r2SCAN run on HgCd2Te3 [Cc] finished: volume = 35.3 Å³/atom
r2SCAN+rVV10 run on lanthanum copper antimonide (LaCuSb₂) [P4/nmm, no. 129], (112) facet finished: work function = 4.17 eV
r2SCANh run on IrAsSe [P2₁3, no. 198], V_Se× center, selenium chemical potential at its upper limit finished: defect formation energy = 4.44 eV
r2SCAN run on strontium aluminum oxide (Sr₅Al₆O₁₄) [Cmc2₁, no. 36], (112) facet (remark: may be polar) finished: surface energy = 1.28 J/m2
rev-vdW-DF2 run on Sb₇(PF₆)F₃₄ [P1̄, no. 2] finished: energy of formation = -2.26 eV/atom
HSE06 run on thortveitite-type cadmium pyrovanadate finished: energy of formation = -2.04 eV/atom
r2SCAN+rVV10 run on Sc4PS2 [Cmcm] finished: bulk modulus = 103 GPa
r2SCAN+rVV10 run on samarium zinc aluminum antimonide (Sm₁₆Zn₇AlSb₃₂) [I4̄2m, no. 121] finished: bulk modulus = 66 GPa
r2SCAN+U run on barium tungsten oxide (BaW₂O₆) [C2/m, no. 12] (remark: the magnetic order is undecided) finished: net moment = 0.22 μB/atom
r2SCAN+rVV10 run on In7NbSe20 [P1] finished: calculated band gap = 0.62 eV
the study of doping limits (r2SCAN, against HSE06's band edges) run on Ba4ZrO6 [R-3c] finished: n-type doping limit below the conduction-band bottom = 0.66 eV, p-type doping limit above the valence-band top = 1.00 eV
r2SCAN+U run on Fe₄As₅O₁₃ [P1̄, no. 2] finished: energy of formation = -1.50 eV/atom
r2SCAN run on intermetallic Mn₅Co₂₄ [I4̄3m, no. 217] finished: net moment = 2.14 μB/atom
r2SCAN+rVV10 run on As₁₄Te₁₃S₈(0001) surface [R3̄, no. 148] finished: ionization energy = 4.95 eV
HSE06+D3 run on Pb15SnO16 [Cm] finished: volume = 18.4 Å³/atom
r2SCAN run on Cs₁₂Pb₁₁GaBr₂₄Cl₁₂ [P1, no. 1] finished: bulk modulus = 17 GPa